First-principles data

TiSnO$_{4}$ (I$\bar{4}$m2)
functional: GW (G0W0 from r2SCAN)
calculated E$_{g}$: 4.23 eV

double perovskite Ba$_{2}$YIrO$_{6}$
functional: HSE06
calculated E$_{g}$: 0.83 eV